Calculated properties

DFT-r2SCAN predicts that Ga3AlN4 (P3m1) has a magnetic moment per atom of 0.00 μ_B/atom.
r²SCAN+rVV10 gives Nb$_8$Ru (Fmmm, #69) a magnetic moment per atom of 0.00 μ_B/atom.
DFT-r2SCAN predicts that LiLaNdSbO$_6$ (P-1, #2) (remark: 4f moments left out) has a magnetic moment per atom of 0.00 μ_B/atom.
r²SCANh gives ordered In$_{0.75}$Al$_{0.25}$N (Cm, #8) a magnetic moment per atom of 0.00 μ_B/atom.
r²SCAN+rVV10 predicts that Tl4SnSe4 (P21/c) has a magnetic moment per atom of 0.00 μ_B/atom.
DFT-r2SCAN gives K2CuNbSe4 (Fddd) a magnetic moment per atom of 0.00 μ_B/atom.
DFT-r2SCAN predicts that Ba$_2$CaMoO$_6$ (I4/m, #87) has a magnetic moment per atom of 0.00 μ_B/atom.
r²SCAN+U gives rhombohedral bismuth ferrite (R3c, #161) a magnetic moment per atom of 0.00 μ_B/atom. As measured, BiFeO3 (perovskite) has a saturation moment per atom of 0.01 μB (in a saturating field, 5 K, weak ferromagnetism of canted antiferromagnet, epitaxial film, SQUID magnetometry).
r²SCAN+rVV10 gives ordered Mg$_{0.2}$Hg$_{0.4}$Cd$_{0.4}$Te (I-4m2, #119) a magnetic moment per atom of 0.00 μ_B/atom.
DFT-r2SCAN predicts that NaSr$_7$ (Fm-3m, #225) has a magnetic moment per atom of 0.20 μ_B/atom.
r²SCAN+U predicts that Cd$_2$Pd$_3$O$_8$ (C2/m, #12) has a magnetic moment per atom of 0.00 μ_B/atom.
DFT-r2SCAN gives Pr$_2$Ni$_2$Cd (P4/mbm, #127) (remark: 4f moments left out) a magnetic moment per atom of 0.00 μ_B/atom.
r²SCANh predicts that huntite-type yttrium gallium borate (R32, #155) has a magnetic moment per atom of 0.00 μ_B/atom.
HSE06+D3 predicts that MgHgSn2P4 (I-4) has a magnetic moment per atom of 0.00 μ_B/atom.
DFT-r2SCAN predicts that Ge$_5$Te$_6$ (R-3, #148) has a magnetic moment per atom of 0.00 μ_B/atom.
DFT-r2SCAN gives Zn$_2$AlO$_2$N (Pca2$_1$, #29) a magnetic moment per atom of 0.00 μ_B/atom.